{"formula": "YScInAl", "sg": "P4mm, tetragonal", "case": "Ga_In, 1 in every 8 substituted", "xc": "r²SCAN+SOC", "D(E) averaged from about 0.4 eV below to about 0.4 eV above EF [states/eV per atom]": 0.555}
{"formula": "ordered Mg0.75Zn0.25Pt", "sg": "C2/m, monoclinic", "xc": "DFT (r2SCAN)", "D(E) averaged from about 0.4 eV below to about 0.4 eV above EF [states/eV per atom]": 0.232}
{"formula": "Ba2Pt3Zn6", "sg": "P31m", "case": "neutral Zn interstitial, 33-atom cell", "xc": "DFT-PBEsol", "D(E) averaged from about 0.4 eV below to about 0.4 eV above EF [states/eV per atom]": 0.383}
{"formula": "Zn2SiGeP4", "sg": "Pm, monoclinic", "xc": "DFT (r2SCAN)", "D(E) averaged from about 0.4 eV below to about 0.4 eV above EF [states/eV per atom]": 0.109}
{"formula": "Cu", "sg": "Fm-3m, cubic", "case": "Be_Cu, 1.85% Be-doped", "xc": "DFT (r2SCAN)", "D(E) averaged from about 0.4 eV below to about 0.4 eV above EF [states/eV per atom]": 0.284}
{"formula": "ZrRuP", "sg": "P31m, trigonal", "case": "Va_Zr×, periodic cell with 27 atoms", "xc": "SCAN", "D(E) averaged from about 0.4 eV below to about 0.4 eV above EF [states/eV per atom]": 0.429}
{"formula": "Hf4Co7Ge6", "sg": "Im-3m, cubic", "case": "substitutional vanadium impurity at the Co site (6-fold site), 1 in every 14 substituted", "xc": "MS0", "D(E) averaged from about 0.4 eV below to about 0.4 eV above EF [states/eV per atom]": 0.496}
{"formula": "SrPd3P", "sg": "C2/m", "case": "neutral P interstitial, 30-atom cell", "xc": "DFT (r2SCAN)", "D(E) averaged from about 0.4 eV below to about 0.4 eV above EF [states/eV per atom]": 0.333}
{"formula": "Ag2Sn3GeTe6", "sg": "P-1, triclinic", "case": "O_i×, periodic cell with 36 atoms", "xc": "DFT-PBEsol", "D(E) averaged from about 0.4 eV below to about 0.4 eV above EF [states/eV per atom]": 0.342}
{"formula": "Co2Pt3", "sg": "Fmmm, orthorhombic", "xc": "DFT (r2SCAN)", "D(E) averaged from about 0.4 eV below to about 0.4 eV above EF [states/eV per atom]": 0.786, "spin polarisation in the vicinity of the Fermi level [%]": -55.81, "Voigt–Reuss–Hill shear modulus [GPa]": 98.25, "VRH Young's modulus [GPa]": 258.8, "highest spin magnetic moment among all atomic sites [μB]": 2.219, "VRH Poisson's ratio": 0.317}
{"formula": "Au3Ag7In2", "sg": "P2/m, monoclinic", "case": "Cd_In, 1 in every 4 substituted", "xc": "DFT (r2SCAN)", "D(E) averaged from about 0.4 eV below to about 0.4 eV above EF [states/eV per atom]": 0.302}
{"formula": "Ga3PSb2", "sg": "P3m1, trigonal", "case": "Va_Sb× (site 2 of 2), periodic cell with 24 atoms", "xc": "LAK", "D(E) averaged from about 0.4 eV below to about 0.4 eV above EF [states/eV per atom]": 0.131}